Calculated properties

With transition-state theory on r2SCAN+rVV10, we obtain for the reaction Hf(MeCp)2Me2 → C14H19Hf* + H* (by C-H scission; Hf(MeCp)2Me2 = dimethylbis(methylcyclopentadienyl)hafnium) at a full inhibitor layer of acetylacetone (enol) (bound by Hacac → C5H7O2* + ½ H2; 2.7 per nm²) on bare W(110) (1.48 nm² cell, gas at 10 Pa) (remark: not checked against measurements; with estimated vibrations) an Arrhenius activation energy of the reaction from the adsorbed state at 250 °C of 1.76 eV, a base-10 logarithm of the Arrhenius A factor for reaction from the adsorbed precursor state in s⁻¹ at 250 °C of 11.3, a log k (base 10, k in s⁻¹) for the surface reaction from the adsorbed state at 250 °C of -5.6 and a log10 of the reactive sticking coefficient at 250 °C of -18.3. With transition-state theory on r2SCAN+rVV10, we obtain for the reaction Co(CO)3(NO) → O* + C3CoNO3* at a full inhibitor layer of butanethiol (bound by BuSH → C4H9S* + ½ H2; 5.6 per nm²) on TiN(100) (clean surface) (1.78 nm² supercell, gas pressure 10 Pa) (remark: not checked against measurements; a higher saddle may lie on the way; an unconfirmed saddle; its electronic state is in doubt; the inhibitors move aside, over an unknown barrier; the reference layer relaxed to a lower form; with estimated vibrations) an Arrhenius activation energy of the reaction from the adsorbed state at 250 °C of 2.23 eV and a log k (base 10, k in s⁻¹) for the surface reaction from the adsorbed state at 250 °C of -10.8. With transition-state theory on ωB97M-V//r2SCAN+rVV10, we obtain for the reaction O-H* + Ru(tmm)(CO)3 → O-Ru(CO)3(tmm·H)* (Ru(tmm)(CO)3 = tricarbonyl(trimethylenemethane)ruthenium) at a full inhibitor layer of (dimethylamino)dimethyl(3,3,3-trifluoropropyl)silane (bound by SiMe2(C2H4CF3)(NMe2) + H* → SiC5H10F3* + C2H7N; 2.1 per nm²), less one molecule per cell, on amorphous SiO2 with 4.1 OH per nm² (1.45 nm² cell, gas at 10 Pa) (remark: not checked against measurements; one patch of a glass that a learned potential made; the slab has a lower form; with estimated vibrations) an Arrhenius activation energy of the reaction from the adsorbed state at 250 °C of 1.34 eV, a log k (base 10, k in s⁻¹) for the surface reaction from the adsorbed state at 250 °C of -0.7, a log10(k_rev/s⁻¹) at 250 °C of -0.6 and a log10 of the site-normalised forward rate (s⁻¹) at 250 °C, reverse step neglected of -8.0. With transition-state theory on rev-vdW-DF2//r2SCAN+rVV10, we obtain for the reaction SnCl4 → SnCl3* + Cl* (opening one of the surface's Si-Si bonds) on Si(100)-2×1:Cl, with a single Cl on every dimer atom (1.18 nm² supercell, gas pressure 10 Pa) (remark: this method missed its lab check on sticking probabilities; an approximate top, which may be no true saddle; its electronic state is in doubt; with estimated vibrations) an Arrhenius activation energy of the reaction from the adsorbed state at 250 °C of 1.77 eV, a log k (base 10, k in s⁻¹) for the surface reaction from the adsorbed state at 250 °C of -4.3, a log10(k_rev/s⁻¹) at 250 °C of 9.4 and a log10 of the site-normalised forward rate (s⁻¹) at 250 °C, reverse step neglected of -14.4. Calculations on the reaction MoO2Cl2 → MoO2Cl* + Cl* at a full inhibitor layer of ethanol (bound by EtOH → C2H5O* + H*; 5.1 per nm²) on clean (001) surface of C54-TiSi2 (1.57 nm² supercell, gas pressure 10 Pa) with transition-state theory on rev-vdW-DF2//r2SCAN+rVV10 (remark: not checked against measurements; from a constrained structure, not a true saddle; the slab has a lower form; the top may be a constrained point on the way into the layer; with estimated vibrations) yield an Arrhenius activation energy of the reaction from the adsorbed state at 400 °C of 0.48 eV, a log10(k_rev/s⁻¹) at 400 °C of 4.7 and a log10 of the site-normalised forward rate (s⁻¹) at 400 °C, reverse step neglected of -0.8. Calculations on the reaction [C4H9S]* + Ta(NtBu)(NMe2)3 → NMe2* + [C4H9S]Ta(NtBu)(NMe2)2 (Ta(NtBu)(NMe2)3 = (tert-butylimido)tris(dimethylamido)tantalum) at a full inhibitor layer of butanethiol (bound by BuSH → C4H9S* + ½ H2; 6.1 per nm²) on Cu(111) (clean surface) (1.48 nm² supercell, gas pressure 10 Pa) with transition-state theory on optB88-vdW//r2SCAN+rVV10 (remark: not checked against measurements; a surface atom is drawn up, over an unknown barrier; an inhibitor lifts off the surface, over an unknown barrier; from a constrained structure, not a true saddle; with estimated vibrations) yield an Arrhenius activation energy of the reaction from the adsorbed state at 250 °C of 2.66 eV, a log k (base 10, k in s⁻¹) for the surface reaction from the adsorbed state at 250 °C of -15.2 and a log10 of the reactive sticking coefficient at 250 °C of -28.2. Calculations on the reaction O-[C3H9Si]* + MoO2Cl2 → O-MoOCl2(O[C3H9Si])* at a full inhibitor layer of (dimethylamino)trimethylsilane (bound by SiMe3(NMe2) + H* → SiC3H9* + C2H7N; 2.8 per nm²) on wurtzite-phase ZnO(0001) hydroxylated to a coverage of 5.6 bridge-bonded OH per nm² (1.44 nm² supercell, gas pressure 10 Pa) with transition-state theory on rev-vdW-DF2//r2SCAN+rVV10 (remark: not checked against measurements; from a constrained structure, not a true saddle; other bonds change too; the polar slab has an unscreened field; the top may be a constrained point on the way into the layer; with estimated vibrations) yield an Arrhenius activation energy of the reaction from the adsorbed state at 400 °C of 1.27 eV, a log k (base 10, k in s⁻¹) for the surface reaction from the adsorbed state at 400 °C of 1.7, a log10(k_rev/s⁻¹) at 400 °C of -3.3 and a log10 of the reactive sticking coefficient at 400 °C of -14.1. With transition-state theory on optB88-vdW//r2SCAN+rVV10, we obtain for the reaction C5H13O2Si* + H2O → C5H14O3Si + H* at a full inhibitor layer of trimethoxy(propyl)silane (bound by Si(nPr)(OMe)3 + H* → SiC5H13O2* + CH4O; 2.0 per nm²) on amorphous WO3 with an OH density of 4.1 nm⁻², as a model of native W oxide (1.46 nm² supercell, gas pressure 10 Pa) (remark: r2SCAN+rVV10 missed its lab check on layers' densities and losses; one patch of a glass that a learned potential made) an Arrhenius activation energy of the reaction from the adsorbed state at 250 °C of 0.97 eV, a log k (base 10, k in s⁻¹) for the surface reaction from the adsorbed state at 250 °C of 1.2, a log10(k_rev/s⁻¹) at 250 °C of 2.8, an Ea for desorption of the gaseous product (Arrhenius, 250 °C) of 1.30 eV, a log10 of the desorption rate constant of the gaseous product in s⁻¹ at 250 °C of 6.9 and a log10 of the reactive sticking coefficient at 250 °C of -11.3. With transition-state theory on r2SCAN+rVV10, we obtain for the reaction [C4H9O3P]H* + MoCl5 → [C4H9O3P]MoCl4* + HCl at a full inhibitor layer of butylphosphonic acid (bound by BuPO3H2 → PC4H10O3* + ½ H2; 5.4 per nm²), less one molecule per cell, on Co(0001) (clean surface) (1.47 nm² supercell, gas pressure 10 Pa) (remark: not checked against measurements; an upper limit; each molecule is taken to wait as the bound ion; from a constrained structure, not a true saddle; the adsorbed precursor is ionized, so this holds only at about one per cell; the top may be a constrained point on the way into the layer; with estimated vibrations) an Arrhenius activation energy of the reaction from the adsorbed state at 400 °C of 1.05 eV, a base-10 logarithm of the Arrhenius A factor for reaction from the adsorbed precursor state in s⁻¹ at 400 °C of 12.5 and a log k (base 10, k in s⁻¹) for the surface reaction from the adsorbed state at 400 °C of 4.6. With transition-state theory on HSE06-D3(BJ)//r2SCAN+rVV10, we obtain for the reaction O-H* + Mo(PhEt)2 → O-Mo(PhEt)(PhEt·H)* (Mo(PhEt)2 = bis(ethylbenzene)molybdenum) on amorphous Si2N2O (1.7 NH2/nm², 3.4 OH/nm², 3.4 NH/nm²) (1.18 nm² supercell, gas pressure 10 Pa) (remark: r2SCAN+rVV10 missed its lab check on sticking probabilities; a higher saddle may lie on the way; a lower path may exist; an unconfirmed saddle; from a constrained structure, not a true saddle; its edge-sharing tetrahedra may be unusually reactive; one patch of a glass that a learned potential made; the slab has a lower form) an Arrhenius activation energy of the reaction from the adsorbed state at 250 °C of 1.56 eV, a log k (base 10, k in s⁻¹) for the surface reaction from the adsorbed state at 250 °C of -3.2, a log10(k_rev/s⁻¹) at 250 °C of 7.5 and a log10 of the site-normalised forward rate (s⁻¹) at 250 °C, reverse step neglected of -7.8. Calculations on the reaction O-H* + HfCl4 → O-HfCl3* + HCl at a full inhibitor layer of 1,2-ethanedithiol (bound by ethanedithiol + OH* → C2H5S2* + H2O; 3.3 per nm²), less one molecule per cell, on amorphous HfO2 with 6.7 OH per 100 Å² of surface (1.19 nm² supercell, gas pressure 10 Pa) with transition-state theory on ωB97M-V//r2SCAN+rVV10 (remark: not checked against measurements; an unconfirmed saddle; one patch of a glass that a learned potential made; with estimated vibrations) yield an Arrhenius activation energy of the reaction from the adsorbed state at 250 °C of 1.12 eV, a log k (base 10, k in s⁻¹) for the surface reaction from the adsorbed state at 250 °C of 2.3 and a log10 of the reactive sticking coefficient at 250 °C of -0.5. Calculations on the reaction MoOCl3* + H2 → MoHOCl2* + HCl on amorphous TiO2 at 4.1 OH per nm² with surface O-MoOCl3* formed via O-H* + MoOCl4 → O-MoOCl3* + HCl (1.46 nm² supercell, gas pressure 10 Pa) with transition-state theory on ωB97M-V//r2SCAN+rVV10 (remark: not checked against measurements; an unconfirmed saddle; one patch of a glass that a learned potential made; with estimated vibrations) yield an Arrhenius activation energy of the reaction from the adsorbed state at 250 °C of 0.90 eV, a log k (base 10, k in s⁻¹) for the surface reaction from the adsorbed state at 250 °C of 2.7, a log10(k_rev/s⁻¹) at 250 °C of 8.9 and a log10 of the reactive sticking coefficient at 250 °C of -9.9. Calculations on the reaction [C8H18O3P]* + Mo(CO)6 → [C8H18O3P]Mo(CO)5* + CO at a full inhibitor layer of octylphosphonic acid (bound by OctPO3H2 → PC8H18O3* + ½ H2; 5.9 per nm²) on bare Mo(110) (1.54 nm² cell, gas at 10 Pa) with transition-state theory on rev-vdW-DF2//r2SCAN+rVV10 (remark: not checked against measurements; from a constrained structure, not a true saddle; with estimated vibrations) yield an Arrhenius activation energy of the reaction from the adsorbed state at 250 °C of 12.03 eV, a log k (base 10, k in s⁻¹) for the surface reaction from the adsorbed state at 250 °C of -106.9 and a log10 of the reactive sticking coefficient at 250 °C of -121.5. With transition-state theory on HSE06-D3(BJ)//r2SCAN+rVV10, we obtain for the reaction Ru(tmm)(CO)3 → Ru(tmm)(CO)2* + CO (Ru(tmm)(CO)3 = tricarbonyl(trimethylenemethane)ruthenium) at a full inhibitor layer of aniline (bound by aniline → aniline*; 0.9 per nm²) on amorphous Al2O3 with 7.2 F per nm² (1.11 nm² cell, gas at 10 Pa) (remark: not checked against measurements; an unconfirmed saddle; one patch of a glass that a learned potential made; the slab has a lower form; with estimated vibrations) an Arrhenius activation energy of the reaction from the adsorbed state at 250 °C of 1.85 eV, a log k (base 10, k in s⁻¹) for the surface reaction from the adsorbed state at 250 °C of -5.0, a log10(k_rev/s⁻¹) at 250 °C of 9.7 and a log10 of the reactive sticking coefficient at 250 °C of -16.6. Calculations on the reaction N-H* + Cu(hfac)2 → N-Cu(hfac)* + Hhfac (Cu(hfac)2 = bis(hexafluoroacetylacetonato)copper) on amorphous Si3N4 with 4.3 NH2 and 4.3 NH per nm² (2.33 nm² cell, gas at 10 Pa) with transition-state theory on optB88-vdW//r2SCAN+rVV10 (remark: r2SCAN+rVV10 missed its lab check on sticking probabilities; a lower, reacted state exists; an unconfirmed saddle; its edge-sharing tetrahedra may be unusually reactive; one patch of a glass that a learned potential made; the saddle may be that of another motion; the slab has a lower form; with estimated vibrations) yield an Arrhenius activation energy of the reaction from the adsorbed state at 250 °C of 1.19 eV, a log k (base 10, k in s⁻¹) for the surface reaction from the adsorbed state at 250 °C of 1.2, a log10(k_rev/s⁻¹) at 250 °C of 8.9 and a log10 of the reactive sticking coefficient at 250 °C of -1.0. With transition-state theory on optB88-vdW//r2SCAN+rVV10, we obtain for the reaction [C6H6N]* + MoO2Cl2 → Cl* + [C6H6N]MoO2Cl at a full inhibitor layer of aniline (bound by aniline + OH* → C6H6N* + H2O; 3.6 per nm²), less one molecule per cell, on wurtzite CoO(0001) with 5.7 bridging OH per nm² (a model of native cobalt oxide) (1.40 nm² supercell, gas pressure 10 Pa) (remark: not checked against measurements; an unconfirmed saddle; this method nearly closes the oxide's gap; with estimated vibrations) an Arrhenius activation energy of the reaction from the adsorbed state at 400 °C of 0.55 eV, a log k (base 10, k in s⁻¹) for the surface reaction from the adsorbed state at 400 °C of 9.1, a log10(k_rev/s⁻¹) at 400 °C of 11.3 and a log10 of the reactive sticking coefficient at 400 °C of 0.0.